Q: What does DFT (r2SCAN) give for RbPdNp2S4 [Cmcm]?
A: The plasma energy is 0.74 eV, the rms Fermi velocity ⟨v_F²⟩^(1/2) is 1.59 ×10⁵ m/s, the ρ0λ product is 159 ×10⁻¹⁶ Ω m², the plasma frequency along the direction where it is lowest is 0.21 eV, the maximum plasma frequency is 0.93 eV and the best-axis ρλ is 111 ×10⁻¹⁶ Ω m².

Q: What does DFT (r2SCAN) give for Sc6Au5 [#71]?
A: The plasma energy is 3.27 eV, the rms Fermi velocity ⟨v_F²⟩^(1/2) is 3.35 ×10⁵ m/s, the ρ0λ product is 17.0 ×10⁻¹⁶ Ω m², the plasma frequency along the direction where it is lowest is 2.73 eV, the maximum plasma frequency is 4.07 eV and the best-axis ρλ is 11.8 ×10⁻¹⁶ Ω m².

Q: What does DFT (r2SCAN) give for CaAu2Ga5 [#12]?
A: The plasma energy is 5.45 eV, the rms Fermi velocity ⟨v_F²⟩^(1/2) is 8.05 ×10⁵ m/s, the ρ0λ product is 14.0 ×10⁻¹⁶ Ω m², the plasma frequency along the direction where it is lowest is 4.94 eV, the maximum plasma frequency is 5.90 eV and the best-axis ρλ is 12.4 ×10⁻¹⁶ Ω m².

Task: estimate the r2SCAN+rVV10 result for Rh2SbTe2 [#194].
Answer: plasma energy 4.33 eV, rms Fermi velocity ⟨v_F²⟩^(1/2) 6.34 ×10⁵ m/s, ρ0λ product 17.1 ×10⁻¹⁶ Ω m², plasma frequency along the direction where it is lowest 3.20 eV, maximum plasma frequency 4.80 eV and best-axis ρλ 13.8 ×10⁻¹⁶ Ω m²

Q: What does DFT (r2SCAN) give for Zr3Cu4 [#139]?
A: The plasma energy is 3.91 eV, the rms Fermi velocity ⟨v_F²⟩^(1/2) is 5.09 ×10⁵ m/s, the ρ0λ product is 17.0 ×10⁻¹⁶ Ω m², the plasma frequency along the direction where it is lowest is 2.58 eV, the maximum plasma frequency is 4.43 eV and the best-axis ρλ is 13.4 ×10⁻¹⁶ Ω m².

Q: What does DFT (r2SCAN) give for YSc2Ag [Immm]?
A: The plasma energy is 3.01 eV, the rms Fermi velocity ⟨v_F²⟩^(1/2) is 2.55 ×10⁵ m/s, the ρ0λ product is 15.7 ×10⁻¹⁶ Ω m², the plasma frequency along the direction where it is lowest is 2.60 eV, the maximum plasma frequency is 3.47 eV and the best-axis ρλ is 14.0 ×10⁻¹⁶ Ω m².

Task: estimate the DFT (r2SCAN) result for ZrPdAl5 [P4/mmm].
Answer: plasma energy 4.74 eV, rms Fermi velocity ⟨v_F²⟩^(1/2) 6.19 ×10⁵ m/s, ρ0λ product 15.4 ×10⁻¹⁶ Ω m², plasma frequency along the direction where it is lowest 3.18 eV, maximum plasma frequency 5.36 eV and best-axis ρλ 12.5 ×10⁻¹⁶ Ω m²

Q: What does DFT (r2SCAN) give for Ca2Zn5Al3 [#115]?
A: The plasma energy is 5.93 eV, the rms Fermi velocity ⟨v_F²⟩^(1/2) is 8.22 ×10⁵ m/s, the ρ0λ product is 11.9 ×10⁻¹⁶ Ω m², the plasma frequency along the direction where it is lowest is 5.50 eV, the maximum plasma frequency is 6.14 eV and the best-axis ρλ is 10.9 ×10⁻¹⁶ Ω m².